compound & theory & result \\
\hline
H|Si1Ge1|Cl at −2.8% strain with 12×10¹² electrons per cm² & r2SCAN & band gap change due to the Stark effect -76 meV; capacitance equivalent thickness 1.65 nm \\
CN|Si1Ge1|H at +1% strain with 6×10¹² electrons per cm² & VASP (PBE, rigid bands) & band gap change due to the Stark effect -27 meV; gate bias (V$_{G}$) -2.49 V; capacitance equivalent thickness 2.00 nm \\
H|Si3|Br at −2.6% strain with 5×10¹² electrons per cm² & our DFT code (LDA, rigid bands) & band gap change due to the Stark effect -54 meV \\
H/Ge$_{3}$Si$_{2}$/H (strain ε = −1%, electron density n$_{s}$ = 1.5×10¹³ cm⁻²) & VASP (PBE, rigid bands) & band gap change due to the Stark effect 137 meV; gate bias (V$_{G}$) 2.03 V; capacitance equivalent thickness 1.75 nm \\
H|Si3|H with 12.5×10¹² holes per cm² & VASP (PBE, rigid bands) & band gap change due to the Stark effect -14 meV; gate bias (V$_{G}$) -1.18 V; capacitance equivalent thickness 1.76 nm \\
Br|Si3|H at +1.5% strain with 17×10¹² holes per cm² & Quantum ESPRESSO (PBE, charged gate) & band gap change due to the Stark effect 36 meV; capacitance equivalent thickness 1.38 nm \\
F|Si6|CH3 at −2.5% strain with 12×10¹² electrons per cm² & Quantum ESPRESSO (PBE, charged gate) & band gap change due to the Stark effect -23 meV; gate bias (V$_{G}$) -0.367 V; capacitance equivalent thickness 1.88 nm \\
ultrathin H–Si$_{5}$–H layer carrying 8×10¹² holes per square centimeter under 1.5% compression & VASP (PBE, rigid bands) & band gap change due to the Stark effect -47 meV \\
ultrathin Cl–Si$_{2}$–H layer carrying 8×10¹² holes per square centimeter under 1.5% compression & VASP (PBE, rigid bands) & band gap change due to the Stark effect 17 meV; gate bias (V$_{G}$) -1.59 V; capacitance equivalent thickness 1.58 nm \\
H|Si2Ge1|F at −1.7% strain with 15×10¹² electrons per cm² & r2SCAN & band gap change due to the Stark effect -108 meV \\
Cl–Si$_{2}$Ge$_{1}$Si$_{1}$–NC film strained by +1% and hole-doped to 24.5×10¹² cm⁻² & Quantum ESPRESSO (PBE, charged gate) & band gap change due to the Stark effect -95 meV \\
H/Si$_{2}$/H (strain ε = −1%, electron density n$_{s}$ = 1.5×10¹³ cm⁻²) & r2SCAN & band gap change due to the Stark effect -6 meV; capacitance equivalent thickness 1.66 nm \\
Br|Ge2|H at −0.45% strain with 19.35×10¹² holes per cm² & r2SCAN & band gap change due to the Stark effect 28 meV; capacitance equivalent thickness 1.40 nm \\
0.5% tensile-strained H/Si$_{4}$Ge$_{1}$Si$_{1}$/H film with an electron doping level of 4×10¹² cm⁻² & our DFT code (LDA, charged gate) & band gap change due to the Stark effect -168 meV \\
CH3|Si3|CN at −2.6% strain with 5×10¹² electrons per cm² & VASP (PBE, rigid bands) & band gap change due to the Stark effect -20 meV \\
H|Ge5|F at +1% strain with 6×10¹² holes per cm² & r2SCAN & band gap change due to the Stark effect -112 meV \\